Simulation summary

Mn in place of one Cu atom 5.4 Å below the Cu(100) surface
functional: BEEF-vdW on rescaled rev-vdW-DF2 geometries
remark: the same calculation in rev-vdW-DF2 missed its lab check on pure metals
energy of substituting a free manganese atom for copper, with the removed atom going to solid copper: -3.00 eV

H in place of one Ni atom 4.3 Å below the Al-terminated NiAl(100) surface, H sits at the side of the vacancy, whose formation is included
functional: RPBE on rescaled rev-vdW-DF2 geometries
remark: the same calculation in rev-vdW-DF2 missed its lab check on pure metals; the clean slab may be magnetic; run without spin, though it may be magnetic
E_f(H_Ni) with μ_H = ½ E(H₂, g) and μ_Ni from ferromagnetic bulk Ni: 1.68 eV

ruthenium replacing one titanium atom 1.3 Å below the silicon-terminated (021) face of C49-TiSi₂, axes a < c < b
functional: rev-vdW-DF2
remark: this method missed its lab check on pure metals; the real surface would probably be partly covered by its own adatoms
formation energy of substitutional Ru on the Ti site (referenced to the elemental solids): 1.13 eV
solute segregation energy (zero at the corresponding site 4.5 Å deep, negative where this site is more stable): -0.66 eV

TiN(100) surface with one Ti atom 2.2 Å below it replaced by Cu
functional: RPBE on rescaled rev-vdW-DF2 geometries
remark: the same calculation in rev-vdW-DF2 missed its lab check on pure metals
formation energy of substitutional Cu on the Ti site (referenced to the elemental solids): 4.07 eV
solute segregation energy (zero at the corresponding site 4.2 Å deep, negative where this site is more stable): -0.36 eV

antimony in place of an molybdenum atom in amorphous MoN, mean over sites
functional: r²SCAN
remark: not checked against measurements; a learned potential made the glass
E_f of the substitutional defect relative to bulk Sb and bulk Mo: 3.34 eV

Si-terminated hexagonal MoSi₂(10-11) surface with one Si atom 2.7 Å below it replaced by Ag
functional: rev-vdW-DF2
remark: this method missed its lab check on pure metals
formation energy of substitutional Ag on the Si site (referenced to the elemental solids): 2.22 eV
solute segregation energy (zero at the corresponding site 4.5 Å deep, negative where this site is more stable): -0.20 eV

Zn in place of one Si atom 5.0 Å below the Ni/Si-terminated NiSi(010) surface, axes b < a < c
functional: r²SCAN+rVV10 on rescaled rev-vdW-DF2 geometries
remark: the same calculation in rev-vdW-DF2 missed its lab check on pure metals
formation energy of substitutional Zn on the Si site (referenced to the elemental solids): 0.70 eV

sodium in place of an zirconium atom in amorphous Zr₄₁Si₁₁N₄₈, mean over sites
functional: PBEsol on r²SCAN geometries
remark: not checked against measurements; a learned potential made the glass
E_f of the substitutional defect relative to bulk Na and bulk Zr: 2.96 eV

Pd in place of one Si atom in the top plane of the Si-terminated IrSi(011) surface, axes b < a < c
functional: r²SCAN+rVV10 on rescaled rev-vdW-DF2 geometries
remark: the same calculation in rev-vdW-DF2 missed its lab check on pure metals
formation energy of substitutional Pd on the Si site (referenced to the elemental solids): 2.05 eV

Ti₅Si₃(0001) slab with one S atom substituted at the Ti site 5.1 Å below its Si/Ti-terminated surface, S relaxes off the site
functional: RPBE on rescaled rev-vdW-DF2 geometries
remark: the same calculation in rev-vdW-DF2 missed its lab check on pure metals
S_Ti defect formation energy with chemical potentials from gas-phase H₂S minus H₂ for S and the elemental solid for Ti: 0.84 eV

Na on Mo's site in amorphous Mo2C, mean over sites
functional: RPBE on r²SCAN geometries
remark: not checked against measurements; a learned potential made the glass
E_f of the substitutional defect relative to bulk Na and bulk Mo: 2.56 eV

Sc in place of one Pd atom in the top plane of the Pd(111) surface
functional: BEEF-vdW on rescaled rev-vdW-DF2 geometries
remark: the same calculation in rev-vdW-DF2 missed its lab check on pure metals
formation energy of substitutional Sc on the Pd site (referenced to the elemental solids): -3.41 eV
solute segregation energy (zero at the corresponding site 4.5 Å deep, negative where this site is more stable): 0.35 eV